Computed values

We ran PBE on SrSeO3 (space group P2_1/c) and found that its ρ is 4.14 g/cm^3 and its E_coh per atom is 4.55 eV atom⁻¹.
We ran rev-vdW-DF2 on Ba2Cu2ThSe5 (space group C2/m) and found that its ρ is 6.49 g/cm^3 and its signed distance to the hull of all other phases (positive above) is -16 meV/atom.